Crystal  Symmetry  Case  Method  Remark  me* [mₑ]  experiment
trigonal In2SeS  P-3m1  -  PBEsol+D3  -  0.09  -
monoclinic TiHf2Pb3O9  Cm  -  PBE  -  1.46  -
orthorhombic HgCd4Se5  Imm2  -  r²SCAN  -  0.06  -
2H-molybdenum(IV) telluride  -  sheet, layer count 1  r²SCAN  -  0.53  -
trigonal Ga2InScO6  P-3m1  -  PBEsol  -  0.30  -
monoclinic In3Sc2YN6  C2/m  -  PBE  -  0.20  -
rhombohedral Zn5Se4Te  R3m  -  LDA  -  0.08  -
monoclinic AlInO3  C2/m  -  PBEsol  -  0.29  -
monoclinic MoWS2Se2  Pm  -  optB86b-vdW  -  0.62  -
cubic AuAgNa6O2  Fm-3m  -  r²SCAN  -  0.24  -
monoclinic InBi2SbS2Te4  Pm  -  PBE+D3(BJ)  doubtful  0.13  -
tetragonal Ca2Cs2Br5Cl  I4/mmm  -  PBE  -  0.35  -
monoclinic Sn5GeN8  Pm  -  MS2  -  0.12  -
LuVAs2Cl2  Pm  -  vdW-DF-C09  doubtful  1.81  -
monoclinic Hf2Se3S  Cm  -  PBE+rVV10L  doubtful  0.42  -
Sn3ZnO4  Pmm2  -  PBE+D3(BJ)  -  0.48  -
2H-WSSe  P63mc  sheet, 2L  r²SCAN+D3(BJ)  -  0.33  -
Sn3SiGe2O12  P2  -  PBEsol  -  0.46  -
3R-molybdenum(IV) sulfide  -  sheet, 2L  PBE+D3(BJ)  doubtful  0.77  -
perovskite barium tin oxide  -  -  PBE  -  0.16  BaSnO3 (cubic perovskite, Pm-3m): electron mass = 0.19 m_e (film, 1.6e+19 carriers per cm³, n-type doped)
orthorhombic Bi2SeS2  Pnma  -  PBEsol  -  0.30  -
Hf4TiSnS12  P-1  -  r²SCAN+rVV10  -  0.70  -
SnSSe  C2/m  sheet, 2 layers  rev-vdW-DF2  doubtful  0.34  -
TlGeF3  P21/m  -  rev-vdW-DF2  doubtful  0.91  -
orthorhombic Cd3ZnP8  C222  -  PBE+D3  -  0.28  -
tetragonal LaSi2NbO8  I-4m2  -  PBE  doubtful  5.96  -
GaIn2AlSe4  -  sheet  AM05  -  0.19  -
In3GaSe4  -  sheet  PBE  -  0.17  -
monoclinic ZrHf4S10  C2/m  -  LDA  doubtful  0.54  -
InGaSe2  P-3m1  -  LDA  doubtful: the gap is so narrow that the bands may be inverted  0.06  -
Na2Zn3Te4  P-43m  -  rSCAN  -  0.13  -
monoclinic SnGe2SiO8  Pm  -  rVV10  -  0.23  -